{"formula": "Pt4Zn5Ge3", "sg": "P-42m", "xc": "DFT (r2SCAN)", "atomic volume [Å3/atom]": 17.3}